| Formula | Case | Functional | Remark | Lowest principal static permittivity | Middle principal static permittivity | Highest principal static permittivity |
|---|---|---|---|---|---|---|
| La-doped rutile TiO2 with 2 La replacing Ti and 1 O vacancy per 8 formula units | 0% biaxially strained (110) film, most favorable arrangement found, P1 structure, a ≤ b in the ideal rutile setting, single-domain fixed-strain response at 0 K | LDA | the same calculation in r2SCAN+rVV10 missed its lab check; the rutile cell is partly reconstructed; for one orientation of the dopants; undoped rutile TiO2 comes out much too soft | 13.3 | 25.2 | 30.1 |
| rutile TiO2 with 2 Ga for Ti and 2 Cl for O in 8 formula units | lowest arrangement found, stress-free, space group Cm, the ideal rutile cell's axes a ≤ b, single domain at 0 K and fixed strain | r²SCAN+rVV10 with PBEsol's Born charges and ε∞ | this method missed its lab check; the cell is polar, so this may be a frozen ferroelectric's response; undoped rutile TiO2 comes out much too soft | 19.5 | 41.9 | 43.8 |
| perovskite-type SrTiO3/BaTiO3 superlattice with (111) interfaces | 3 and 1 cation planes in turn, stress-free, space group Cm, pseudocubic axes a ≤ b ≤ c, single domain at 0 K and fixed strain | r²SCAN+rVV10 with PBEsol's Born charges and ε∞ | this method missed its lab check; functionals disagree over twofold along one direction; the cell is polar, so this may be a frozen ferroelectric's response; omits the quantum motion that keeps real SrTiO3 non-polar | 109 | 215 | 291 |
| (Be, Ta) co-doped rutile TiO2 with 1 Be and 2 Ta on Ti sites in 8 formula units | lowest-energy configuration found, relaxed at zero stress, space group Cm, ideal rutile axes a ≤ b, single domain, clamped, 0 K | GGA-PBEsol | the same calculation in r2SCAN+rVV10 missed its lab check; the rutile cell is partly reconstructed; the cell is polar, so this may be a frozen ferroelectric's response; undoped rutile TiO2 comes out much too soft | 51.9 | 59.0 | 103 |
| PbTiO3 perovskite | (001) film at +2% biaxial strain, space group Amm2, pseudocubic axes a ≤ b, single domain at 0 K and fixed strain | GGA-PBEsol | the same calculation in r2SCAN+rVV10 missed its lab check; the cell is polar, so this may be a frozen ferroelectric's response | 25.4 | 121 | 338 |
| a (110) superlattice of rock-salt MgO and BeO | 2 and 1 cation planes in turn, stress-free, space group P21/m, pseudocubic axes a ≤ b, single domain at 0 K and fixed strain | GGA-PBEsol | not checked against measurements; r2SCAN+rVV10 misses the rise in permittivity seen in real (Be,Mg)O films | 7.83 | 8.64 | 11.7 |
| Ge-doped rutile TiO2 (6 Ge replacing Ti in 8 formula units) | one quasi-random cell, stress-free, space group Imm2, the ideal rutile cell's axes a ≤ b, single domain at 0 K and fixed strain | LDA | the same calculation in r2SCAN+rVV10 missed its lab check; a very soft mode makes the permittivity uncertain along one axis; functionals disagree over twofold along one direction; undoped rutile TiO2 comes out much too soft | 17.8 | 27.3 | 119 |
| Al-doped rutile TiO2 with 2 Al replacing Ti and 1 O vacancy per 16 formula units | lowest-energy configuration found, (101) film epitaxially strained to MoO2, space group P1, ideal rutile axes, single domain at 0 K and constant strain | LDA | the same calculation in r2SCAN+rVV10 missed its lab check; the rutile cell can't hold a distortion that may lower it; for one orientation of the dopants; the cell is polar, so this may be a frozen ferroelectric's response; undoped rutile TiO2 comes out much too soft | 35.8 | 106 | 201 |
| TiO2 in the anatase structure | film with +3% equibiaxial strain in the (112) plane, C2/c symmetry, ideal anatase axes ordered a ≤ b, monodomain, cell fully clamped, 0 K | GGA-PBEsol | the same calculation in r2SCAN+rVV10 missed its lab check | 31.1 | 70.3 | 84.1 |
| perovskite-phase BaTiO3 with Sn occupying 4 of the Ti sites in 8 formula units | one quasi-random cell, stress-free, space group Cc, pseudocubic axes a ≤ b ≤ c, single domain at 0 K and fixed strain | GGA-PBEsol | the same calculation in r2SCAN+rVV10 missed its lab check; the cell is polar, so this may be a frozen ferroelectric's response | 29.6 | 30.8 | 33.3 |
| MgO in the rock-salt structure with Be occupying 2 of the 16 Mg sites in the cell | lowest arrangement found, stress-free, space group Cc, pseudocubic axes a ≤ b ≤ c, single domain at 0 K and fixed strain | GGA-PBEsol | the same calculation in r2SCAN+rVV10 missed its lab check; r2SCAN+rVV10 misses the rise in permittivity seen in real (Be,Mg)O films | 9.79 | 10.3 | 10.5 |
| BaTiO3 perovskite | (001) film clamped to the lattice of SrMoO3, space group Cm, pseudocubic axes a ≤ b, single domain at 0 K and fixed strain | GGA-PBEsol | the same calculation in r2SCAN+rVV10 missed its lab check; the cell is polar, so this may be a frozen ferroelectric's response | 28.5 | 115 | 168 |
| Y-doped rutile TiO2 with 2 Y replacing Ti and 1 O vacancy per 8 formula units | lowest-energy configuration found, (110) film coherently strained to IrO2, space group Cm, ideal rutile axes with a ≤ b, single domain at 0 K and constant strain | r²SCAN+rVV10 with PBEsol's Born charges and ε∞ | this method missed its lab check; the rutile cell is partly reconstructed; functionals disagree on how polar it is; for one orientation of the dopants; the cell is polar, so this may be a frozen ferroelectric's response; undoped rutile TiO2 comes out much too soft | 15.6 | 43.3 | 94.3 |
| rutile TiO2 with 1 Mg for Ti and 1 O vacancy in 8 formula units | lowest arrangement found, (101) film clamped to the lattice of IrO2, space group P1, the ideal rutile cell's axes, single domain at 0 K and fixed strain | GGA-PBEsol | the same calculation in r2SCAN+rVV10 missed its lab check; for one orientation of the dopants; the cell is polar, so this may be a frozen ferroelectric's response; undoped rutile TiO2 comes out much too soft | 63.6 | 78.6 | 118 |
| Ruddlesden-Popper form of Sr2HfO4 | (001) film at -2% biaxial strain, space group Pbca, the ideal Ruddlesden-Popper cell's axes a ≤ b, single domain at 0 K and fixed strain | LDA | not checked against measurements | 13.8 | 21.1 | 31.0 |
| anatase-phase TiO2 in which 1 In and 1 Sb replace Ti atoms in a cell of 8 formula units | lowest-energy arrangement identified, zero stress, space group P1, ideal anatase setting with a ≤ b, monodomain, clamped (constant-strain) response at 0 K | GGA-PBEsol | the same calculation in r2SCAN+rVV10 missed its lab check; the cell is polar, so this may be a frozen ferroelectric's response | 21.5 | 46.3 | 84.6 |
| Ruddlesden-Popper Ca4Sn3O10 | stress-free, space group P21/c, the ideal Ruddlesden-Popper cell's axes a ≤ b, single domain at 0 K and fixed strain | LDA | the Ruddlesden-Popper cell can't hold tilts that may lower it | 13.4 | 14.0 | 16.0 |
| (La + F)-doped rutile TiO2 (8-f.u. cell, 2 Ti replaced with La, 2 O replaced with F) | most stable configuration found, fully relaxed cell, P1 symmetry, parent rutile axes a ≤ b, monodomain response at 0 K and fixed strain | GGA-PBEsol | the same calculation in r2SCAN+rVV10 missed its lab check; the rutile cell is partly reconstructed; undoped rutile TiO2 comes out much too soft | 13.3 | 43.9 | 46.6 |
| MgO in the rock-salt structure with Be occupying 1 of the 16 Mg sites in the cell | zero-stress R3m structure, a_pc ≤ b_pc ≤ c_pc, single domain, fixed strain, T = 0 K | r²SCAN+rVV10 with PBEsol's Born charges and ε∞ | this method missed its lab check; r2SCAN+rVV10 misses the rise in permittivity seen in real (Be,Mg)O films | 9.60 | 9.60 | 10.2 |
| perovskite SrTiO3 with 1 Hf for Ti in 4 formula units | stress-free, space group P1, pseudocubic axes a ≤ b ≤ c, single domain at 0 K and fixed strain | LDA | the same calculation in r2SCAN+rVV10 missed its lab check; a very soft mode makes the permittivity uncertain along one axis; functionals disagree over twofold along one direction; the cell is polar, so this may be a frozen ferroelectric's response; its symmetry isn't settled; omits the quantum motion that keeps real SrTiO3 non-polar | 56.7 | 253 | 331 |
| perovskite-type SrTiO3/BaZrO3 superlattice with (110) interfaces | 3 and 1 cation planes in turn, stress-free, space group Pmc21, pseudocubic axes a ≤ b, single domain at 0 K and fixed strain | GGA-PBEsol | the same calculation in r2SCAN+rVV10 missed its lab check; the cell is polar, so this may be a frozen ferroelectric's response; its symmetry isn't settled; omits the quantum motion that keeps real SrTiO3 non-polar | 34.8 | 101 | 280 |
| Te-substituted anatase TiO2 (2 Te on Ti sites per 8 formula units) | single SQS, relaxed to zero stress, space group P-1, ideal anatase axes with a ≤ b, single domain at 0 K and constant strain | LDA | the same calculation in r2SCAN+rVV10 missed its lab check | 25.1 | 27.3 | 68.5 |
| Ca-doped rutile TiO2 with 1 Ca replacing Ti and 1 O vacancy per 12 formula units | lowest arrangement found, stress-free, space group Pm, the ideal rutile cell's axes a ≤ b, single domain at 0 K and fixed strain | LDA | the same calculation in r2SCAN+rVV10 missed its lab check; the rutile cell is partly reconstructed; the rutile cell can't hold a distortion that may lower it; functionals disagree on whether it's polar; the cell is polar, so this may be a frozen ferroelectric's response; undoped rutile TiO2 comes out much too soft | 88.0 | 145 | 199 |
| SrTiO3 perovskite | (111) film clamped to the lattice of SrMoO3, space group P1, pseudocubic axes a ≤ b ≤ c, single domain at 0 K and fixed strain | LDA | the same calculation in r2SCAN+rVV10 missed its lab check; a very soft mode makes the permittivity uncertain normal to the film; functionals disagree over twofold along one direction; functionals give different space groups; the cell is polar, so this may be a frozen ferroelectric's response; omits the quantum motion that keeps real SrTiO3 non-polar | 169 | 298 | 1090 |